First-principles data

We ran SCAN+rVV10 on a neutral vacant boron site (Vac_B) in cubic Mg2Pt6B (space group Fm-3m, cubic) (cell size N_atoms = 36) and found that its DOS near EF (about ±0.4 eV) is 0.580 states/eV per atom. When a neutral vacant sulfur site (Vac_S) in rhombohedral AlSnS2 (space group R-3m, rhombohedral) (cell size N_atoms = 28) is calculated with DFT (PBEsol), the DOS near EF (about ±0.4 eV) is 0.132 states/eV per atom. We ran DFT-LDA on gallium replacing platinum (Ga_Pt) in tetragonal Pt2Ni3 (space group I4/mmm, tetragonal) (1 out of 10) and found that its DOS near EF (about ±0.4 eV) is 1.587 states/eV per atom, its spin polarization near EF is -37.17 %, its total spin moment per cell is 9.879 μB and its largest on-site spin moment is 0.629 μB. When Bi substituting for In in CsCl-type RhIn (space group Pm-3m) (1 in 16) is calculated with DFT (r2SCAN), the DOS near EF (about ±0.4 eV) is 0.566 states/eV per atom. We ran r²SCAN+rVV10 on cubic uranium dodecaboride (space group Fm-3m, cubic) and found that its DOS near EF (about ±0.4 eV) is 0.266 states/eV per atom. We ran DFT (PBEsol) on tetragonal YbSb2O4Br (space group P4/mmm, tetragonal) and found that its DOS near EF (about ±0.4 eV) is 0.288 states/eV per atom. We ran DFT-LDA on selenium replacing sulfur (Se_S) in NaCl-type plutonium monosulphide (1 out of 16) and found that its DOS near EF (about ±0.4 eV) is 2.809 states/eV per atom, its spin polarization near EF is 86.18 %, its total spin moment per cell is 86.93 μB and its largest on-site spin moment is 4.785 μB. We ran DFT-LDA on tantalum replacing titanium (Ta_Ti) in orthorhombic WTiC2 (space group Pmm2, orthorhombic) (1 out of 8) and found that its DOS near EF (about ±0.4 eV) is 0.712 states/eV per atom. When neutral vanadium on the ruthenium site in hexagonal V2Ru3Ir3 (space group P-6m2, hexagonal) (cell size N_atoms = 24) is calculated with mBEEF, the DOS near EF (about ±0.4 eV) is 0.807 states/eV per atom. When a neutral vacant zirconium site (Vac_Zr) in tetragonal Y2ZrN3 (space group I4/mmm, tetragonal) (cell size N_atoms = 30) is calculated with DFT (PBEsol), the DOS near EF (about ±0.4 eV) is 0.109 states/eV per atom. When neutral germanium on the tin site (Ge_Sn) (next to 1 Ge and 3 Sn) in trigonal Sn3Ge7Si2 (space group P3m1, trigonal) (cell size N_atoms = 36) is calculated with hybrid DFT (HSE06) (remark: doubtful), the DOS near EF (about ±0.4 eV) is 0.066 states/eV per atom. We ran DFT (r2SCAN) on cubic Nb6FePd (space group Pm-3, cubic) and found that its DOS near EF (about ±0.4 eV) is 0.847 states/eV per atom. We ran DFT (PBEsol) on Pt substituting for Ni in BaNiSnGe2 (space group I4mm) (1 in 5) and found that its DOS near EF (about ±0.4 eV) is 0.377 states/eV per atom. When orthorhombic Ti8Ta8C15N (space group Fmm2, orthorhombic) is calculated with DFT (r2SCAN), the DOS near EF (about ±0.4 eV) is 0.269 states/eV per atom. When HfTaZr (space group P3m1) is calculated with vdW-DF2, the DOS near EF (about ±0.4 eV) is 1.333 states/eV per atom. We ran DFT (PBEsol) on neutral arsenic on the sulfur site (As_S) in rhombohedral Y8SiAs4S3 (space group R-3m, rhombohedral) (cell size N_atoms = 32) and found that its DOS near EF (about ±0.4 eV) is 0.216 states/eV per atom. We ran LAK on arsenic replacing silicon (As_Si) (next to 1 C) in trigonal Si3C (space group P-3m1, trigonal) (16.7% As doping) (remark: doubtful: it relaxed to a cell whose proportions differ from the given one's by over 8%) and found that its DOS near EF (about ±0.4 eV) is 0.290 states/eV per atom. When BaSrCaRuO6 (space group F-43m) is calculated with LDA (VWN) (remark: not the ground state), the DOS near EF (about ±0.4 eV) is 0.503 states/eV per atom, the spin polarization near EF is 26.33 % and the largest on-site spin moment is 0.749 μB. When cubic WRuGe2 (space group Fm-3m, cubic) is calculated with hybrid DFT (HSE06), the DOS near EF (about ±0.4 eV) is 0.949 states/eV per atom. When Ta substituting for Hf (site 1 of 2) in Hf2TiVO8 (space group Pmmm) (1 in 6) is calculated with DFT-LDA, the DOS near EF (about ±0.4 eV) is 0.338 states/eV per atom, the spin polarization near EF is 77.45 %, the total spin moment per cell is 3.97 μB and the largest on-site spin moment is 1.265 μB. When a neutral Rh vacancy in YbRhIn5 (space group P4/mmm) (28-atom cell) is calculated with DFT (r2SCAN) (remark: doubtful: the average over energy may be far from the value at the Fermi level itself, and can even change the other way), the DOS near EF (about ±0.4 eV) is 1.317 states/eV per atom. When potassium replacing strontium (K_Sr) in orthorhombic SrIrIn2 (space group Cmcm, orthorhombic) (1 out of 8) is calculated with DFT (PBEsol), the DOS near EF (about ±0.4 eV) is 0.495 states/eV per atom. We ran hybrid DFT (HSE06) on a neutral Ca vacancy in CaZrIr2 (space group P4/mmm) (32-atom cell) and found that its DOS near EF (about ±0.4 eV) is 0.305 states/eV per atom. We ran hybrid DFT (HSE06) on a neutral Zn vacancy in BaSrAg2Zn2 (space group P-3m1) (24-atom cell) and found that its DOS near EF (about ±0.4 eV) is 0.559 states/eV per atom.